adsorbate-free m-HfO₂(1̄11), ligand transfer O* + SOCl2 → O-SOCl* + Cl*, which hands Cl to a top Hf atom (originally bonded to 6 O), 1.31 nm² surface cell | r²SCAN+rVV10 | zero-point correction to the adsorption energy before reaction 0.03 eV
amorphous SiO₂ (low density), one CO molecule | transition-state theory on PBE0-D3(BJ) on r²SCAN+rVV10 geometries (remark: not checked against measurements; the glass is a bond-switching model; uncertain by an order of magnitude or more; a real film may be far more permeable) | log10 of the permeability in mol/(m s Pa) (dilute gas, 25 °C, median over 5 cells) -13.7 | log10 of the permeability in mol/(m s Pa) (dilute gas, 200 °C, median over 5 cells) -13.9 | log10 of the permeability in mol/(m s Pa) (dilute gas, 400 °C, median over 5 cells) -13.9 | log10 of the permeability in mol/(m s Pa) (dilute gas, 900 °C, median over 5 cells) -13.9
Ru(0001), with a quarter layer of O in hcp hollows (2×2), F atom (in C4F5; bonded to C; F-C 1.39 Å; one of 3 alike) of reacted hexafluorobutadiene (split into F (on Ru) and C4F5 (on O and Ru)), coverage 0.99 per nm² | r²SCAN ΔSCF on r²SCAN+rVV10 geometries (remark: not checked against measurements; other products may be lower) | core-level F 1s binding-energy shift (relative to F bonded to C in gaseous C4F6, 1.35 Å from its heavy neighbour, after adding the adsorbate-free surface's work function) -3.24 eV | initial-state part of the F 1s shift (relative to F bonded to C in gaseous C4F6, 1.35 Å from its heavy neighbour, after adding the adsorbate-free surface's work function) -0.49 eV | final-state (screening) part of the F 1s shift (relative to F bonded to C in gaseous C4F6, 1.35 Å from its heavy neighbour, after adding the adsorbate-free surface's work function) -2.75 eV
isolated neutral Cr–Mo atom pair, unrestricted formalism, lowest electronic state obtained | scalar-relativistic MP2 (remark: less sure, as one determinant describes the pair poorly; unlike r2SCAN's) | net number of unpaired spins (0.5 Å apart) 2 | net number of unpaired spins (1.6 Å apart) 2